Computed values

C2PtTi3 in P63/mmc, No. 194, point defect Si_C, 1 of 16 replaced by r²SCAN -> density of states within about 0.4 eV of the Fermi level 0.527 states/eV per atom
WGe2 in I4/mmm, Pb substituting for W, 11.1% Pb by PBEsol -> density of states within about 0.4 eV of the Fermi level 0.292 states/eV per atom
Ba3Pd4Zn4 in I-42m, No. 121, point defect Au_Zn, 1 of 12 replaced by AM05 -> density of states within about 0.4 eV of the Fermi level 0.540 states/eV per atom
Sn2HgS3 in I4/mmm by PBEsol -> density of states within about 0.4 eV of the Fermi level 0.287 states/eV per atom
Mg5SrY4 in P4/mmm, No. 123, point defect Lu_Y (next to 8 Mg and 6 Y), 1 of 16 replaced by PBEsol -> density of states within about 0.4 eV of the Fermi level 1.006 states/eV per atom
Zn3Zr in P63/mmc, No. 194 by optB88-vdW -> density of states within about 0.4 eV of the Fermi level 0.402 states/eV per atom
Hf2Nb16C15 in P1, far pair by HSE06 -> density of states within about 0.4 eV of the Fermi level 0.257 states/eV per atom
Mo5NbW2 in I4/mmm, No. 139, point defect Mo_Nb[0], 32-atom host supercell by r2SCAN+SOC -> density of states within about 0.4 eV of the Fermi level 0.478 states/eV per atom
Al5FeHf in P4/mmm, No. 123, point defect Co_Fe, 1 of 4 replaced by r²SCAN -> density of states within about 0.4 eV of the Fermi level 0.352 states/eV per atom
B3Mo2Sc2 in P-1, No. 2 by r2SCAN+D3(BJ) -> density of states within about 0.4 eV of the Fermi level 0.445 states/eV per atom
NbS2Se2W in Cm, No. 8, point defect Cl_S (site 3 of 4), 1 of 8 replaced by r2SCAN+D3(BJ) (remark: doubtful: the average over energy may be far from the value at the Fermi level itself, and can even change the other way) -> density of states within about 0.4 eV of the Fermi level 0.349 states/eV per atom
Pd6SbV in P4/mmm, No. 123, point defect Sb_V[0], 32-atom host supercell by r2SCAN+D3(BJ)-ATM -> density of states within about 0.4 eV of the Fermi level 0.566 states/eV per atom, spin polarisation near the Fermi level 32.32 %, net spin moment of the cell 6.386 μB, largest spin moment on one atom 2.024 μB
L10 FeNi in P4/mmm, No. 123, point defect As_Fe, 1 of 16 replaced by r2SCAN+rVV10 -> density of states within about 0.4 eV of the Fermi level 0.586 states/eV per atom, spin polarisation near the Fermi level -51.76 %, net spin moment of the cell 53.9 μB, largest spin moment on one atom 2.993 μB
Al3Pd4Ti in R-3m, No. 166, point defect Zn_Al (site 1 of 2), 1 of 12 replaced by PBEsol -> density of states within about 0.4 eV of the Fermi level 0.537 states/eV per atom
Ba3O9Ta2Ti in P-3m1, No. 164, point defect V_Ta[0], 45-atom host supercell by TASK -> density of states within about 0.4 eV of the Fermi level 0.153 states/eV per atom
AlFe19Si12 in Amm2, No. 38 by r2SCAN+rVV10 -> density of states within about 0.4 eV of the Fermi level 0.625 states/eV per atom, spin polarisation near the Fermi level -55.50 %, largest spin moment on one atom 2.315 μB
GeIrY in Pnma, No. 62 by PBEsol -> density of states within about 0.4 eV of the Fermi level 0.427 states/eV per atom
CoCuMnNi in Pmmm, No. 47 by r²SCAN -> density of states within about 0.4 eV of the Fermi level 0.544 states/eV per atom, spin polarisation near the Fermi level -50.76 %, largest spin moment on one atom 3.659 μB
CaSi2SrZn2 in P-3m1, No. 164, point defect V_Sr[0], 24-atom host supercell by HSE06 -> density of states within about 0.4 eV of the Fermi level 0.335 states/eV per atom
Co2CuTe4 in I41/amd, No. 141, point defect P_Te, 1 of 16 replaced by HSE06 -> density of states within about 0.4 eV of the Fermi level 0.254 states/eV per atom
Br2Hf15Te10 in Cm, No. 8, pair in the far arrangement by r2SCAN+rVV10 -> density of states within about 0.4 eV of the Fermi level 0.486 states/eV per atom
GaMg4Sn3 in P4/mmm, No. 123 by PBEsol (remark: doubtful) -> density of states within about 0.4 eV of the Fermi level 0.439 states/eV per atom
Ag16SiGe in C2/m by optB88-vdW (remark: doubtful) -> density of states within about 0.4 eV of the Fermi level 0.264 states/eV per atom
AlInS2 in C2/m, No. 12, point defect I_S (2-fold site), 1 of 16 replaced by optB86b-vdW -> density of states within about 0.4 eV of the Fermi level 0.061 states/eV per atom